First-principles data

Formula  Symmetry  Method  Lightness (L*)  a* value  CIELAB b*  CIELAB chroma C*
Ag2Au4Zn9  P-3m1  r²SCAN  88  2  0.00  2